{"compound": "rhombohedral Y2Ga2AlN5", "space_group": "R-3m", "method": "MGGAC", "hole effective mass mh* harmonically averaged over directions [m_0]": 0.545}
{"compound": "tetragonal CaLa2Zn", "space_group": "P4/mmm", "method": "rVV10+U", "density of electronic states g(E) within roughly 0.4 eV on either side of the Fermi level [states/eV per atom]": 1.319}
{"compound": "Ca2SiO4", "space_group": "C2/c", "method": "B1WC", "calculated lowest direct bandgap [eV]": 6.133}
{"compound": "monoclinic K2SrCd2S4", "space_group": "C2/m", "method": "PBEsol", "remark": "without LO-TO splitting", "highest Γ-point phonon frequency [cm-1]": 297}